crystal & space group & system & theory & remark & defect formation enthalpy ΔH$_{f}$ [eV] \\
\hline
monoclinic InGa$_{6}$P$_{2}$As$_{5}$ & Cm & neutral As-on-Ga antisite defect (site 1 of 6), supercell size: 28 atoms, reference: pure elements & r2SCAN & - & 2.53 \\
ScInGaN3 & C2/m & neutral Sc vacancy, 24-atom cell, from the pure elements & LDA & doubtful: it includes the strain energy of another functional's geometry & 9.13 \\